Computed values

HSE06 hybrid DFT predicts that a Si dangling bond (backed by three Si, a centre of the Pb family) near the interface of SiO2 on Si(001) (model 2) (1.2 Å into the Si from interface 2, total charge 0, reaction: Si-H + HF → Si-F + H2) (remark: one path at one site in one model; more than one step, with one saddle converged; the products have a lower arrangement; not checked against measurements) has a back-reaction barrier, E_b,rev of 1.88 eV.
r2SCAN meta-GGA predicts that Ge (Fd3̄m, no. 227) (in biaxial tension in (100), equal strains in the plane, free along its normal) (remark: on a k-mesh that may miss the band edges) has a calculated band-gap energy under 10% equibiaxial strain of 0.00 eV, a calculated band-gap energy under 12% equibiaxial strain of 0.00 eV, a calculated band-gap energy under 14% equibiaxial strain of 0.00 eV, a calculated band-gap energy under 16% equibiaxial strain of 0.00 eV, a calculated band-gap energy under 17.3% equibiaxial strain of 0.00 eV and a calculated band-gap energy under 18% equibiaxial strain of 0.00 eV.
rev-vdW-DF2 predicts that H₂ on Ir(111) with 5.8 preadsorbed CO per nm² (1.03 nm² cell) has a q_ads (Bader) of -0.01 e, a ΔΦ_ads of -0.04 eV and a highest adsorbate normal-mode frequency (harmonic approximation) of 4243 1/cm.
HSE06 hybrid DFT predicts that the N-for-O substitution in amorphous Ga-Zn oxide with 2 Ga to every 1 Zn (at an O site originally bonded to Ga at 1.85 Å, Ga at 2.03 Å, Zn at 2.12 Å, Zn at 2.15 Å) (remark: a learned potential made the glass; not checked against measurements, and a related check on crystals missed; one site in one model) has a reaction energy for filling the oxygen vacancy with ½N₂ (charge state 0 → -1, Fermi level at the CBM, negative if favorable) of -0.48 eV and a reaction energy for filling the oxygen vacancy with ½N₂ (charge state +2 → -1, Fermi level at the CBM, negative if favorable) of -1.17 eV.
B2GP-PLYP-D3(BJ)//ωB97X-D3(BJ) gives the gas-phase dissociative ionization e⁻ + Si(CH2tBu)Cl3 → SiCl3⁺ + CH2tBu + 2 e⁻ (remark: not checked against measurements) a thermochemical threshold at 0 K of 11.64 eV.
r2SCAN+rVV10 gives H2O adsorbed on a full inhibitor layer of ethanethiol (bound by EtSH → C2H5S* + ½ H2; 6.3 per nm²) on clean Ru(0001) (1.57 nm² cell) (remark: this method missed its lab check on layers' densities and losses) an E_ads of the molecule (negative = bound) of -0.22 eV.
transition-state theory on rev-vdW-DF2//r2SCAN+rVV10 predicts that the etch step *AlF3 + *O + HF(g) + H2O(g) → *AlF3-F + *O-H + H2O(g) (HF splitting its H-F bond over AlF3 and O, with H2O as the proton's relay) on fluorinated α-Al2O3(0001), with 15.3 bridging F per nm² (1.37 nm² cell) (remark: not checked against measurements; a lower path may exist; a surface atom is also pulled from its site) has a log10 k (k in s⁻¹, reaction from the adsorbed state, 25 °C) of -41.5, a log10 k (k in s⁻¹, reaction from the adsorbed state, 250 °C) of -19.3 and a log10 k (k in s⁻¹, reaction from the adsorbed state, 600 °C) of -7.6.
ωB97M-V/SMD//B3LYP-D4 with no outer waters gives the aqueous conversion of [Cu(C2H3N3)(OH)] (linear, singlet, ligand bound by 1 ring N, protonated at ring N) to [Cu(C2H2N3)(H2O)] (linear, singlet, ligand bound by 1 ring N) (balanced by liquid water; ligand, in any protonation state: 1,2,4-triazole) (remark: not checked against measurements) a standard free energy change ΔG° at 25 °C of -3.1 kJ mol⁻¹.
HSE06 hybrid DFT gives Oᵢ migration in zinc-blende AlAs (path: the lowest for long-range travel, charge -2) (remark: not checked against measurements) a migration barrier of 2.44 eV.
r2SCAN+rVV10 predicts that the band of the wag of BH2 bonded to Ge and Si (one mode per cell) at the reacting site after the step BH3(g) + H* → BH2* + H2(g) (at a surface Ge atom next to Si) on Si(001)-(2×1):H surface (2.4 nm² cell) (remark: the product may have lower forms) has an ω_harm of 807 1/cm and a harmonic frequency ω of the deuterated analog (D for H) of 615 1/cm.
HSE06 hybrid DFT predicts that Mg on a lattice site (MgC) in cubic diamond (C) (charge +1, spin 3/2, about Td symmetry, nucleus: C with 3 C at 1.49 Å and 1 Mg at 1.87 Å, with the most spin, mean of 4 alike) has an isotropic ¹³C hyperfine coupling constant of 21.1 MHz, a dipolar ¹³C hyperfine coupling constant T (A∥ = a_iso + 2T) of 18.8 MHz, a spin density integrated over the atom's Voronoi cell of 0.453 electrons, an atomic s spin population ρ_s (PAW sphere) of 0.019 electrons and a l = 1 component of the spin population in the atom's PAW sphere of 0.303 electrons.
ωB97M-V//ωB97X-D3(BJ) gives gaseous SiMe2Cl (name: chlorodimethylsilicon) a ΔE_relax (cation, neutral geometry → cation geometry) of -1.13 eV and an energy change of the anion on relaxation from the neutral geometry of -0.75 eV.